r2SCAN predicts that MgCuIn (space group P-62m) has an energy above competing phases of 30 meV/atom and a states at Fermi level of 0.28 per eV per atom. r2SCAN gives CuBa₂Se (space group P3m1, trigonal) an energy above competing phases of 56 meV/atom and a states at Fermi level of 0.33 per eV per atom.